First-principles data

TaAg3 in Pm-3m, +1.5% uniaxial strain along [111] by EAM (force field) → elastic strain energy 1.857 meV/atom, uniaxial stress σ (positive in tension) 2.275 GPa